We ran HSE06 on Ca9 O12 Y2 (No. 63) and found that its calculated least direct gap is 5.42 eV, its density is 3.79 g/cm³ and its energy above competing phases is 29 meV/atom.

We ran r2SCAN+U+rVV10 on Mo3 Ni2 O11 (No. 2) and found that its volume is 12.2 Å³ per atom.

We ran r2SCAN on a (211)-oriented surface of B2 rhodium aluminide and found that its surface energy is 2.29 J/m².

When Ge6 Sc1 Te2 (No. 166) is calculated with r2SCAN, the volume is 26.0 Å³ per atom.

We ran r2SCAN+rVV10 on AgSbSe2 (R-3m) and found that its density is 6.87 g/cm³, its energy above competing phases is 11 meV/atom, its cohesive energy is 3.06 eV/atom and its states at Fermi level is 0.01 per eV per atom. Experiment gives AgSbSe2 (R-3m) a density of 6.6 g/cm³ (rhombohedral).

We ran r2SCAN on Ga1 Li5 N4 Zn2 (No. 82) and found that its formation energy is -0.51 eV per atom.

When Ag2 Ge1 Mg1 S4 (No. 82) is calculated with r2SCAN, the density-of-states mass of the electrons is 0.23 mₑ, the density-of-states mass of the holes is 4.65 mₑ, the electrons' least distance to the next band, among the states near their edge is 1.33 eV, the electron mass in the lightest direction is 0.24 mₑ, the electron mass in the heaviest direction is 0.24 mₑ and the distance from the electrons' edge to the other spin's is 0.00 eV.

When Al3 Mg1 N5 Sn1 (No. 82) is calculated with HSE06, the calculated band gap is 2.58 eV.